Computed values

Within r2SCAN, an O atom (bonded to 2 In and 1 Ga; 3.19 Å from the defect) at an O vacancy (charge 0; the missing O was bonded to 2 In and 1 Ga; nearest metals In at 1.7 Å, In at 2.1 Å, Ga at 2.4 Å, Ga at 3.1 Å and Ga at 3.4 Å) in amorphous InGaZnO₄ generated with a cooling rate of 270 K/ps (remark: not checked against measurements; a learned potential made the glass; the structure isn't a minimum in HSE06; with the core hole its sign may differ) is found to have an initial-state O 1s binding-energy shift (relative to its element's mean in the defect-free film) of -0.26 eV and an initial-state O 1s binding-energy shift (relative to the same atom without the defect) of -0.04 eV.